Simulation summary

formula, space group, system, theory, remark, result
Ir5Pd, Pm, at 4 GPa, PBEsol, -, density of states within about 0.2 eV of the Fermi energy 1.298 states/eV per atom
Ga3AlPSb3, No. 160, +1% biaxial (0001) strain at constant perpendicular cell length, MS-B86bl, -, density of states within about 0.2 eV of the Fermi energy 0.037 states/eV per atom
Mo2In2C, P63/mmc, "+2% biaxial strain in the (0001) plane, other dimensions held", r2SCAN, -, density of states within about 0.2 eV of the Fermi energy 0.530 states/eV per atom; strain energy per atom 12.64 meV atom⁻¹; mean in-plane stress (negative in compression) 5.876 GPa
In2GaS, Cmcm, "-3% biaxial strain in the (010) plane, other dimensions held", HSE06, -, density of states within about 0.2 eV of the Fermi energy 0.270 states/eV per atom; mean in-plane stress (negative in compression) -4.096 GPa
U2CoPtGa, Pmc21, -, LDA, -, density of states within about 0.2 eV of the Fermi energy 1.716 states/eV per atom; largest local magnetic moment (spin contribution) 0.000 μB
γ''-NbNi3, No. 139, +2% [001] uniaxial strain, mTASK, -, density of states within about 0.2 eV of the Fermi energy 0.376 states/eV per atom; ⟨vF⟩ 4.438 10⁵ m/s
Zr2TaTe6, No. 12, -, HSE06+D3(BJ), -, density of states within about 0.2 eV of the Fermi energy 0.329 states/eV per atom
LaPtCuIn2, No. 129, -, r2SCAN, doubtful, density of states within about 0.2 eV of the Fermi energy 0.639 states/eV per atom
Sr2Cr2O5, No. 47, -, r2SCAN, -, density of states within about 0.2 eV of the Fermi energy 0.541 states/eV per atom; spin polarisation in the vicinity of the Fermi level 98.22 %; largest local magnetic moment (spin contribution) 2.399 μB
Pd6Ag2B, No. 225, -, r2SCAN, -, density of states within about 0.2 eV of the Fermi energy 0.369 states/eV per atom
YAgSn, No. 186, (0001) in-plane biaxial strain of +1.2%, r2SCAN, -, density of states within about 0.2 eV of the Fermi energy 0.142 states/eV per atom; strain energy per atom 3.898 meV atom⁻¹; mean in-plane stress (negative in compression) 2.150 GPa
Ti3Ge, Pm-3n, -, r2SCAN, -, density of states within about 0.2 eV of the Fermi energy 1.421 states/eV per atom; Voigt–Reuss–Hill shear modulus 59.60 GPa; E_VRH 155.5 GPa; elastic constant C11 234.7 GPa; elastic constant C12 81.36 GPa; elastic constant C44 50.32 GPa
Gd2Ni2In, P4/mbm, -, HSE06, -, density of states within about 0.2 eV of the Fermi energy 0.429 states/eV per atom; spin polarisation in the vicinity of the Fermi level 4.52 %; largest local magnetic moment (spin contribution) 7.134 μB
HgInPb, No. 12, -, WC, -, density of states within about 0.2 eV of the Fermi energy 0.450 states/eV per atom
ScHfCu4Ga2, No. 123, -, PBEsol, -, density of states within about 0.2 eV of the Fermi energy 0.621 states/eV per atom
Ca3Au2AgTl3, P-62m, +3% biaxial strain in the (0001) plane, PBEsol, doubtful, density of states within about 0.2 eV of the Fermi energy 0.580 states/eV per atom; strain energy per atom 12.17 meV atom⁻¹
Ca2Ir4InGe3, No. 115, -2.4% [001] uniaxial strain, r2SCAN+D3(BJ), -, density of states within about 0.2 eV of the Fermi energy 0.409 states/eV per atom; strain energy per atom 3.249 meV atom⁻¹; longitudinal stress in uniaxial tension (+) or compression (−) -2.562 GPa
ZrHfCu, No. 129, -, WC, -, density of states within about 0.2 eV of the Fermi energy 0.608 states/eV per atom
TaNbW6, Cmmm, -, TM, doubtful, density of states within about 0.2 eV of the Fermi energy 0.315 states/eV per atom
Ti3Ir4, No. 139, -, PBEsol, -, density of states within about 0.2 eV of the Fermi energy 0.944 states/eV per atom
WFe2Ni, No. 123, +1.6% biaxial (001) strain at constant perpendicular cell length, LDA, -, density of states within about 0.2 eV of the Fermi energy 0.949 states/eV per atom; ⟨vF⟩ 2.598 10⁵ m/s; largest local magnetic moment (spin contribution) 0.000 μB
Pd2Se3, No. 166, at p = 2 GPa, LDA, -, density of states within about 0.2 eV of the Fermi energy 0.529 states/eV per atom
VPt3Zn2, P4/mmm, -0.8% biaxial strain in the (001) plane, r2SCAN, -, density of states within about 0.2 eV of the Fermi energy 0.489 states/eV per atom; strain energy per atom 1.681 meV atom⁻¹; mean in-plane stress (negative in compression) -2.517 GPa
MnWN2, No. 194, -, MGGAC, -, density of states within about 0.2 eV of the Fermi energy 0.504 states/eV per atom; largest local magnetic moment (spin contribution) 3.331 μB